Computed values

1. tetragonal Sr$_{15}$HgCo$_8$Nb$_8$O$_{48}$ [I-4, no. 82]: r2SCAN+U modulus of rigidity 109 GPa, Young's modulus 273 GPa
2. RbHgAs [P63/mmc], (11-20) surface: r2SCAN+rVV10 surface energy per unit area 0.45 J m⁻²
3. CaLaPt2 [Amm2]: r2SCAN, with faces that a learned potential relaxed and DFT didn't 5 nm particle formation energy from slabs optimized with a machine learning potential rather than DFT -0.934 eV per atom
4. trigonal ZrAl$_4$C$_4$ [P-3m1, no. 164], carbon self-interstitial: r2SCAN meta-GGA single-atom carbon binding energy in the host -2.53 eV, relaxation volume Ω$_{rel}$ of an interstitial carbon atom 11.8 Å^3, net cell magnetic moment change ΔM for one added C atom 0.00 μB
5. Ca3Ga2O6 [I4/mmm], (101) surface: r2SCAN meta-GGA surface energy per unit area 0.87 J m⁻²
6. orthorhombic Mg$_2$MoO$_4$ [Pbca, no. 61]: r2SCAN+U calculated density 4.53 g/cm^3, decomposition energy (negative if stable) 86 meV per atom
7. MgHg2Te3 [Cc]: r2SCAN meta-GGA atomic volume 34.8 Å³/atom
8. tetragonal Ag$_{16}$CdZn$_7$Si$_8$Se$_{32}$ [I-4, no. 82]: r2SCANh net spin moment 0.00 μB/atom